First-principles data

1. amorphous In-Zn mixed oxide with a molar In-to-Zn ratio of 1:3, nearest metal to an H on metal at interstitial H (charge -1): LAK ΔSCF on r2SCAN geometries (remark: not checked against measurements; a learned potential made the glass; some sites may ionize in a larger cell; some sites aren't minima in HSE06; some sites include a lasting rearrangement of the glass; most sites probably have a lower form) Zn 2p binding energy shift scatter (1σ, 26 sites where the selected atom is Zn) 0.26 eV